Computed values

| Compound | Symmetry | Case | Method | Remark | Result |
|---|---|---|---|---|---|
| the gas-phase dissociative ionization e⁻ + GeMe2 → GeMe + CH3⁺ + 2 e⁻ | - | - | ωB97M-V//ωB97X-D3(BJ) | not checked against measurements; a structure keeps a stray imaginary mode | thermochemical threshold energy at 0 K 12.46 eV |
| bare Mo(110) | - | tetrakis(dimethylamido)hafnium adsorbed on a full inhibitor layer of (dimethylamino)trimethylsilane (bound by SiMe3(NMe2) → SiC5H14N* + ½ H2; 2.0 per nm²), less one molecule per cell,, 1.54 nm² cell | r2SCAN+rVV10 | not checked against measurements | molecular adsorption energy (negative if bound) -2.48 eV |
| Si | - | F–Au defect pair (F_i–Au_Si), charge +1, spin 1/2, about Cs symmetry, nucleus: Si with 3 Si at 2.33 to 2.36 Å and 1 Au at 2.44 Å, 4.18 Å from the atom with the most spin, mean of 2 alike | HSE | rough, as it's sensitive to the k-mesh; the isotropic part lacks core polarization | isotropic ²⁹Si hyperfine coupling a -20.0 MHz; axial ²⁹Si hyperfine coupling b (A∥ = a + 2b) -8.98 MHz |
| Ru(cyclo[CH2CHCHCHCHCH]) adsorbed on Ru/Si-terminated CsCl-type RuSi(110) | - | - | optB88-vdW//rev-vdW-DF2 | the same calculation in rev-vdW-DF2 missed its lab check | formation energy (against Ru(s), CH4(g) and H2(g)) 6.12 eV |
| Hf0.5Zr0.5O2 + 12.5 at.% B (cation basis), orthorhombic Pbca, antipolar, with 3.12% of O sites empty to balance the dopant charge | - | relaxed lattice parameters and positions (zero stress), one Hf14Zr14B4O62 SQS, no configurational averaging | r2SCAN+rVV10 | not checked against measurements | energy relative to the polar Pca21 phase -9.1 meV per formula unit |
| Pca2_1 ZrO2 (001) slab in vacuum (8 cation layers) | - | P along c, adsorption of 1 OH⁻ on the P+ surface and 1 H⁺ on the P− surface per 27 Å² | PBEsol on r2SCAN+rVV10 geometries | not checked against measurements; sensitive to the arrangement of H | vacuum level at the polarization's positive face minus that at its negative face 0.12 eV |
| ordered Hf0.5Zr0.5O2 | Pc | N-for-O substitution (N_O), polar orthorhombic phase, Hf and Zr in alternate (001) planes, charge 0, spin 1/2, on the O site with 2 Hf and 1 Zr at a mean 2.11 Å, about C1 symmetry, nucleus: Zr with 6 O at 2.04 to 2.29 Å and 1 N at 2.20 Å, 2.2 Å from the atom with the most spin | r2SCAN on HSE06 geometries | this charge is never the stable one; the isotropic part lacks core polarization; in a test radical the isotropic part was over 25% off the all-electron value | axial ⁹¹Zr hyperfine coupling b (A∥ = a + 2b) -0.67 MHz |
| O3-NiO2 | - | - | r2SCAN+rVV10//rev-vdW-DF2 | not checked against measurements | energy of formation -0.91 eV per atom |
| amorphous InGaZnO4 (cooled at 3 K/ps) | - | O atom (bonded to 2 Ga and 1 Zn; 3.17 Å from the defect) at interstitial H (charge -1; as H on metal; nearest metals Zn at 1.6 Å, Zn at 1.8 Å, Ga at 2.8 Å, Ga at 3.0 Å and In at 3.1 Å) | r²SCAN | such values missed their lab check; a learned potential made the glass; usually not the lowest form at this charge | quadrupole coupling C_Q of ¹⁷O -4.98 MHz; field-gradient asymmetry η 0.68 |
| OH-terminated α-cristobalite SiO2(101) bearing 4.9 single Si–OH groups per square nanometer | - | Zn atom (bonded to 2 Cl, and to 2 O of the surface) of intact adsorbed ZnCl2, adsorbed at a surface density of 0.61 × 10¹⁴ per cm² | r2SCAN+rVV10 | - | bond length Zn-Cl 2.16 Å; shortest bond length Zn-O (to the surface) 2.12 Å; longest bond length Zn-O (to the surface) 2.15 Å; height above the adsorbate-free surface's top heavy atom 1.1 Å |
| zinc impurity at the Σ5 (210)[001] symmetric tilt boundary in fcc copper | - | replacing Cu, 3.5 solute atoms per nm² | r2SCAN + Landauer transport | this method missed its lab check on pure metals' clean boundaries; may not be converged | specific resistance added to the clean boundary's -0.014 fΩ m²; specific resistance 0.127 fΩ m²; mean electron reflection probability 12.8 %; Landauer conductance per area 1.009 ×10¹⁵ S/m² |
| Al2O3 | R-3c | corundum phase, relaxed shear deformation on the (0001) plane in the [2-1-10] direction | r²SCAN | - | shortest Al-O distance (among the unstrained crystal's neighbours, at the highest stress) 1.8 Å; longest Al-O distance (among the unstrained crystal's neighbours, at the highest stress) 2.37 Å |
| YWC2 | Pnma | r²SCAN geometry, b < a < c setting | r2SCAN + Boltzmann transport with a constant mean free path | this method missed its lab check; the mean Hall coefficient's sign depends on the scattering that is assumed; the bands' parts of the mean Hall coefficient nearly cancel, so unequal scattering could change even its sign; so anisotropic that a polycrystal's value can lie far from the mean | ordinary weak-field Hall coefficient at 295 K (negative if electron-like) (field along a) 0.279 ×10⁻¹⁰ m³/C; ordinary weak-field Hall coefficient at 295 K (negative if electron-like) (field along b) -11.9 ×10⁻¹⁰ m³/C; ordinary weak-field Hall coefficient at 295 K (negative if electron-like) (field along c) 5.87 ×10⁻¹⁰ m³/C; ordinary weak-field Hall coefficient at 295 K (negative if electron-like) (averaged over directions) -1.91 ×10⁻¹⁰ m³/C |
| five-coordinate site of α-AlF3(01-12) | - | ligand transfer F* + SiHCl(CH3)2 → Cl* + SiHF(CH3)2, which hands Cl to a top Al atom (originally bonded to 5 F), 1.92 nm² supercell | transition-state theory on ωB97M-V//r2SCAN+rVV10 | r2SCAN+rVV10 missed its lab check on barriers; the products lie above the transition state | log10 of the rate of crossing the barrier in s⁻¹ (from the gas at 1 Torr, per free site, 250 °C) 4.1; log10 of the rate of crossing the barrier in s⁻¹ (from the gas at 1 Torr, per free site, 350 °C) 3.5; log10 of the rate constant of crossing the barrier in s⁻¹ (from the adsorbed state, 150 °C) 5.1; log10 of the rate constant of crossing the barrier in s⁻¹ (from the adsorbed state, 250 °C) 6.4; log10 of the rate constant of crossing the barrier in s⁻¹ (from the adsorbed state, 350 °C) 7.3 |
| MgO | - | Au-for-Mg substitution (Au_Mg), -1 charge state, 1 × 10²⁰ defects per cm³, at 300 K within the relaxation time approximation, excluding scattering by free carriers | PBEsol (partly with r2SCAN force constants) + T-matrix and Boltzmann transport | the same calculation in r2SCAN missed its lab check on dopants that give free carriers; the defect's scattering is probably a little low; may not be converged in the phonon mesh | phonon frequency (below which 50% of the heat is carried) 6.7 THz; phonon mean free path (below which 50% of the heat is carried) 22 nm |
| interstitial Cl in amorphous In-Ga-Zn oxide (In:Ga:Zn = 2:3:1) | - | at a site where it rests at charge -1 as a chloride ion, with Cl bonded to In at 2.47 Å, In at 2.67 Å, Fermi level at the conduction band minimum, against ½Cl2 | DD-PBE0 | a learned potential made the glass; not checked against measurements; one site in one model | formation energy (charge -1) -0.88 eV |
| fcc Au grain boundary (Σ13, symmetric tilt, rotation axis [001], GB plane (320)) | - | - | r²SCAN | not checked against measurements | work of separation to the crystal's plain, relaxed faces 1.88 J/m²; work of cleaving the perfect crystal on the boundary's planes 2.26 J/m² |
| amorphous In-Zn-O with In:Zn = 2:1 | - | In atom (bonded to 6 O; 2.57 Å from the defect) at interstitial H (charge +1; as a hydroxyl; nearest metals Zn at 2.3 Å, In at 2.6 Å, In at 2.6 Å, Zn at 2.6 Å and In at 2.9 Å) | LAK on r2SCAN geometries | such values missed their lab check, which had only other elements; a learned potential made the glass | quadrupole coupling C_Q of ¹¹⁵In -289 MHz |
| gaseous RhMe(CO)4 | - | name: tetracarbonyl(methyl)rhodium | binary-encounter-Bethe (BEB) theory on Hartree-Fock orbitals with an ωB97M-V threshold | not checked against measurements; Hartree-Fock's electronic state may differ from DFT's | total electron-impact ionization cross section at 10 eV 0.320 Å²; total electron-impact ionization cross section at 12 eV 0.935 Å²; total electron-impact ionization cross section at 15 eV 2.13 Å²; total electron-impact ionization cross section at 20 eV 4.83 Å²; total electron-impact ionization cross section at 30 eV 10.5 Å²; total electron-impact ionization cross section at 50 eV 16.0 Å² |
| pair of neutral Mg and P atoms in vacuum | - | lowest electronic state found, relative to the separated-atom limit | scalar-relativistic r2SCAN | not checked against measurements | interaction energy (0.9 Å apart) 70.01 eV; interaction energy (1 Å apart) 47.63 eV; interaction energy (1.1 Å apart) 33.46 eV; interaction energy (1.2 Å apart) 23.96 eV; interaction energy (1.3 Å apart) 17.23 eV; interaction energy (1.4 Å apart) 12.29 eV |
| the gas-phase ion-pair formation e⁻ + InH2(NHtBu) → InH(NHtBu)⁺ + H⁻ + e⁻ | - | - | CCSD(T)//ωB97X-D3(BJ) | not checked against measurements | thermochemical threshold energy at 0 K 8.56 eV |
| Te-substituted Pca2₁ HfO2, 12.5% of cation sites | - | relaxed lattice parameters and positions (zero stress), one Hf28Te4O64 SQS, no configurational averaging | r2SCAN+rVV10 | - | volume per cation site 33.78 Å³; mean polar displacement of the anions from their fluorite sites 0.264 Å |
| the reaction CO2* → CO* + O* on Al-terminated Al3Ta(110) | - | - | harmonic transition-state theory on RPBE//rev-vdW-DF2 | the saddle has no imaginary mode on a rigid slab | log10 of the forward rate constant in s⁻¹ (200 °C) 11.3; log10 of the forward rate constant in s⁻¹ (300 °C) 11.6; log10 of the forward rate constant in s⁻¹ (400 °C) 11.8; log10 of the reaction probability per collision from the gas (300 °C) -3.4 |
| Ta | Im-3m | step along [1-11] on the (110) surface, unreconstructed, one layer high, from the vicinal (4 3 -1) surface with terraces 9.4 Å wide | r2SCAN+rVV10 on rescaled PBEsol geometries | this method missed its lab check; run without spin, though a magnetic state lies lower | step formation energy per period 551 meV; step formation energy per length 192.6 meV/Å |